compound; case; functional; remark; A(¹³C) principal value (smallest in magnitude) [MHz]; A(¹³C) principal value (second largest in magnitude) [MHz]; A(¹³C) principal value (largest in magnitude) [MHz]; core spin-polarisation contribution to the ¹³C Fermi contact term [MHz]
cubic diamond (carbon); Y_C, charge +2, spin 3/2, about C3v symmetry, nucleus: C with 4 C at 1.52 to 1.54 Å, 3.57 Å from the atom with the most spin, mean of 6 alike; HSE06; the ground state is unsure; 3.96; 4.09; 6.57; -0.67